## amorphous Si3N4, platinum on the silicon site
HSE results
remark: this method missed its lab check in oxides; a learned potential made the glass
standard deviation over sites of the vertical level above valence band (charge 0 to -1): 0.65 eV
standard deviation over sites of the vertical level above valence band (charge -1 to -2): 0.63 eV
standard deviation over sites of the vertical level above valence band (charge -2 to -1): 0.29 eV
standard deviation over sites of the vertical level above valence band (charge -3 to -2): 0.44 eV

## amorphous SiAlON (28.6 at.% Si, 10 at.% Al, 39.9 at.% O and 21.5 at.% N)
r²SCAN results
remark: a learned potential made the glass
formation energy: -2.213 eV/atom

## amorphous In67Si15Sn10Zn8 oxide
r2SCAN+rVV10 results
remark: a learned potential made the glass; this method failed its lab check; its conductivities tend to be low
Allen-Feldman thermal conductivity (600 K): 0.802 W/(m K)

## amorphous zirconium hafnium aluminum oxide (Zr0.83Hf0.1Al0.07O1.965)
r2SCAN with HSE06's shift results
remark: a learned potential made the glass
calculated Tauc gap: 5.086 eV
refractive index at 633 nm: 2.157

## amorphous Sb-Se (46 at.% Se, balance Sb)
r2SCAN with HSE06's shift results
remark: a learned potential made the glass
refractive index at 1550 nm: 4.397

## amorphous Al67Mg24Si9 oxide
r2SCAN with HSE06's shift results
remark: a learned potential made the glass
calculated Tauc gap: 5.371 eV
refractive index at 633 nm: 1.649

## amorphous Cu90Hf10
r²SCAN results
remark: a learned potential made the glass; some cells are partly ordered; this method failed its lab check
total thermal conductivity at 300 K: 9.08 W/(m K)
electronic thermal conductivity at 300 K: 8.35 W/(m K)
vibrational thermal conductivity at 300 K: 0.74 W/(m K)

## amorphous Si90Zr10 oxynitride with 20% N
r2SCAN+rVV10 results
remark: a learned potential made the glass; this method failed its lab check; its conductivities tend to be low
Allen-Feldman thermal conductivity (600 K): 1.08 W/(m K)

## amorphous Mn3B
r²SCAN results
remark: a learned potential made the glass
harmonic heat capacity (500 K): 0.534 J/(g K)
harmonic heat capacity (600 K): 0.543 J/(g K)

## amorphous boron calcium oxide (B0.65Ca0.35O1.325)
r2SCAN with HSE06's shift results
remark: a learned potential made the glass
calculated Tauc gap: 6.893 eV
refractive index at 633 nm: 1.622

## amorphous silicon germanium calcium oxide (Si0.57Ge0.29Ca0.14O1.86)
r2SCAN with HSE06's shift results
remark: a learned potential made the glass
calculated Tauc gap: 5.488 eV
refractive index at 633 nm: 1.579

## amorphous tin zinc zirconium tungsten oxide (Sn0.54Zn0.23Zr0.14W0.09O1.86)
r2SCAN+rVV10 results
remark: a learned potential made the glass
electronic dielectric constant: 4.25
static dielectric constant: 15.1